Calculated properties

We ran DFT-PBEsol on LuIn3 in Pm-3m (remark: doubtful) and found that its mean Fermi velocity is 7.275 10⁵ m/s.